LuTaO4 [P2/c], +2.4% uniaxial strain along [010] by DFT-PBEsol -> strain energy 1.969 meV/atom, uniaxial stress σ (positive in tension) 1.949 GPa
SnSi7 [P-4m2, #115], -1.2% biaxial strain in the (001) plane by DFT-PBEsol -> strain energy 2.968 meV/atom, half-trace of the in-plane stress tensor (compression negative) -1.856 GPa
rock-salt CdO, -1.5% biaxial strain in the (110) plane by PET-OMAD-S (machine-learned potential) -> strain energy 3.629 meV/atom, half-trace of the in-plane stress tensor (compression negative) -2.998 GPa
Ca4ZnO5 [I4, #79], +5.4% shear strain between [001] and [110] by DFT-PBEsol -> strain energy 8.280 meV/atom, shearing stress (τ) 3.832 GPa
SrRuTeO6 [P312, #149], -2.4% uniaxial strain along [0001] by MACE-MPA-0+D3(BJ) (machine-learned potential) -> strain energy 2.019 meV/atom, uniaxial stress σ (positive in tension) -1.872 GPa
Mg2AsP7 [P1], +1% biaxial strain in the (001) plane by DFT-PBEsol -> strain energy 1.314 meV/atom, half-trace of the in-plane stress tensor (compression negative) 1.052 GPa
Bi2Se2IBr [Pm, #6], +1.6% uniaxial strain along [001] by MACE-MPA-0+D3(BJ) (machine-learned potential) -> strain energy 0.791 meV/atom, uniaxial stress σ (positive in tension) 0.483 GPa
Na3WO3F3 [R3, #146], +1.2% uniaxial strain along [0001] by DFT-r2SCAN -> strain energy 0.339 meV/atom, uniaxial stress σ (positive in tension) 0.694 GPa